Calculated properties

Q: What does HSE06 hybrid DFT give for substitutional phosphorus on the nitrogen site next to substitutional iron on the gallium site (PN–FeGa) in wurtzite GaN (charge 0, spin 5/2, about C3v symmetry, nucleus: Ga with 4 N at 1.94 to 1.96 Å, 4.8 Å from the atom with the most spin) (remark: the isotropic part lacks core polarization)?
A: The gallium-69 hyperfine parameter along the principal axis of weakest coupling is 1.98 MHz, the intermediate-magnitude principal value of the ⁶⁹Ga hyperfine tensor is 1.98 MHz and the largest-magnitude principal value of the ⁶⁹Ga hyperfine tensor is 3.31 MHz.

Q: What does r2SCAN meta-GGA give for Rh interstitial in a-Zn<sub>2</sub>SiO<sub>4</sub> (in the 0 charge state, mean over the most stable site of each cell) (remark: a learned potential made the glass)?
A: The q<sub>Bader</sub>(Rh) is 0.26 e and the total spin moment M<sub>tot</sub> is 1 μ_B.